{"compound": "SiO2 on Si0.5Ge0.5(001) strained to Si", "system": "Ge atom (bonded to 2 Si at 2.41 to 2.58 Å and 2 Ge at 2.45 to 2.46 Å; 4.2 Å from the defect's centre; 7.7 Å into the Si0.5Ge0.5 from the other interface) at interstitial H (charge -1; 7.9 Å into the Si0.5Ge0.5 from the interface) in a stack", "method": "PBEsol ΔSCF on HSE06 geometries", "remark": "atoms' shifts narrowly missed their lab check; one small model of the interface; the alloy is an ordered stand-in", "Ge 2p core-level shift (CLS) referenced to the same atom in the defect-free cell [eV]": -0.63, "initial-state part of the defect-induced Ge 2p BE shift (same atom, with vs. without the defect) [eV]": -0.59, "screening part of the defect-induced Ge 2p core-level shift (same atom, with vs. without the defect) [eV]": -0.04}
{"compound": "heteroepitaxial Si0.5Ge0.5 on Si(001) constrained to the substrate's in-plane lattice constant", "system": "Ge atom (bonded to 4 Si at 2.40 to 2.60 Å; 3.6 Å from the defect's centre; 0.9 Å into the Si0.5Ge0.5 from the interface) at a Si vacancy (charge -2; 3.5 Å into the Si0.5Ge0.5 from the interface) in a stack", "method": "r²SCAN ΔSCF on HSE06 geometries", "remark": "atoms' shifts narrowly missed their lab check; one small model of the interface", "Ge 2p binding energy minus its average over interior sites of the Si0.5Ge0.5 without the defect [eV]": -0.81}
{"compound": "SiO2 on Si0.75Ge0.25(001) strained to Si", "system": "Ge atom (bonded to 3 Si at 2.38 to 2.41 Å and 1 Ge at 2.43 Å; 4.8 Å from the defect's centre; 6.2 Å into the Si0.75Ge0.25 from the interface) at interstitial H (charge -1; 8.7 Å into the Si0.75Ge0.25 from the interface) in a stack", "method": "HSE06 ΔSCF", "remark": "atoms' shifts narrowly missed their lab check; one small model of the interface; the alloy is an ordered stand-in", "Ge 2p core-level shift (CLS) referenced to the same atom in the defect-free cell [eV]": -0.39}
{"compound": "(001)Ge/GeO2 structure", "system": "Ge atom (bonded to 4 Ge at 2.45 to 2.50 Å; 3.2 Å from the defect's centre; 2.0 Å into the Ge from the interface) at interstitial H (charge +1; 4.1 Å into the Ge from the interface) in a stack", "method": "r²SCAN ΔSCF on HSE06 geometries", "remark": "atoms' shifts narrowly missed their lab check; one small model of the interface", "ΔBE(Ge 2p) vs. the interior mean of defect-free Ge [eV]": 0.30}
{"compound": "hexagonal germanium dioxide", "system": "defect pair of an oxygen-site vacancy and an oxygen-site vacancy, charge 0, atom: Ge with 3 O at 1.77 Å and 1 Ge at 2.49 Å, 1.5 Å from the defect", "method": "HSE06 ΔSCF on r²SCAN geometries", "remark": "such values missed their lab check", "Ge 2p core-level shift relative to the perfect crystal [eV]": -0.29}
{"compound": "A-lanthanum oxide", "system": "defect pair of a germanium substitutional on lanthanum and an oxygen-site vacancy, charge -1, on the O site with 4 La at 2.37 to 2.45 Å, atom: Ge with 2 O at 1.98 to 2.08 Å, part of the defect", "method": "PBEsol ΔSCF on r²SCAN geometries", "remark": "such values missed their lab check", "Ge 2p XPS chemical shift vs. Ge on the La site (q = +1) [eV]": -2.24}
{"compound": "C-type yttrium oxide", "system": "defect pair of a fluorine substitutional on oxygen and a germanium substitutional on yttrium, charge +2, on the Y site with 6 O at 2.25 to 2.33 Å, atom: Ge with 4 O at 1.80 to 1.83 Å, part of the defect", "method": "HSE06 ΔSCF on r²SCAN geometries", "remark": "such values missed their lab check", "Ge 2p XPS chemical shift vs. Ge on the Y site (q = +1) [eV]": 0.28}
{"compound": "wurtzite AlN", "space_group": "P63mc", "system": "Ge on Al's site next to Li on Al's site, charge -1, atom: Ge with 4 N at 1.82 to 1.90 Å, part of the defect", "method": "r²SCAN ΔSCF", "remark": "such values missed their lab check", "Ge 2p XPS chemical shift vs. Ge on the Al site (q = +1) [eV]": -1.18, "initial-state Ge 2p binding-energy shift with respect to the Ge_Al defect with charge +1 [eV]": -1.18, "final-state contribution to the Ge 2p core-level shift relative to Ge on the Al site in charge state +1 [eV]": 0.00}
{"compound": "(001)Ge/Al2O3 structure", "system": "Ge atom (bonded to 1 F at 1.77 Å, 1 O at 1.89 Å and 2 Ge at 2.45 to 2.54 Å; bonded to the added F; 0.1 Å into the amorphous Al2O3 from the interface) at a Ge dangling bond (backed by three Ge) with added F (charge 0; 0.4 Å into the amorphous Al2O3 from the interface) in a stack", "method": "r²SCAN ΔSCF on HSE06 geometries", "remark": "atoms' shifts narrowly missed their lab check; one small model of the interface; the defect has rebonded away from its first site", "Ge 2p core-level shift (CLS) referenced to the same atom in the defect-free cell [eV]": 0.75}